Simulation summary

r2SCAN predicts that Ag on the In site (AgIn) (6-fold site) in Sr2In [P31m] (on 1 of 9 sublattice sites) has a substitution energy of 0.71 eV.